Computed values

We ran DFT-r2SCAN on monoclinic ordered ZrGe0.75Si0.25 (space group Pm, No. 6) and found that its per-atom electron population of the occupied Zr(4d) states is 3.2, its E_F-referenced center of mass of the occupied Zr 4d partial DOS is -2.36 eV, its per-atom electron population of the occupied Ge(4s) states is 1.3, its E_F-referenced center of mass of the occupied Ge 4s partial DOS is -9.55 eV, its per-atom electron population of the occupied Ge(4p) states is 2.9 and its E_F-referenced center of mass of the occupied Ge 4p partial DOS is -3.64 eV.
We ran r2SCAN+rVV10 on NH4BAsO4F (space group Cc) and found that its per-atom electron population of the occupied F(2p) states is 5.6 and its occupied F 2p band centre relative to the VBM is -3.04 eV.
We ran r2SCAN+rVV10 on monoclinic Y6Ge2PTe3 (space group C2/m, No. 12) and found that its per-atom electron population of the occupied Y(4d) states is 2.0, its per-atom electron population of the occupied Ge(4s) states is 1.4, its E_F-referenced center of mass of the occupied Ge 4s partial DOS is -8.23 eV, its per-atom electron population of the occupied Ge(4p) states is 3.3, its E_F-referenced center of mass of the occupied Ge 4p partial DOS is -1.77 eV and its per-atom electron population of the occupied P(3p) states is 4.0.
We ran DFT-r2SCAN on rhombohedral BaAu6Ga (space group R-3m, No. 166) and found that its per-atom electron population of the occupied Ga(4p) states is 2.5 and its E_F-referenced center of mass of the occupied Ga 4p partial DOS is -3.83 eV.